r²SCAN+rVV10 gives sodium azide [I4/mcm, tetragonal] a total magnetic moment per atom of 0.00 μB per atom.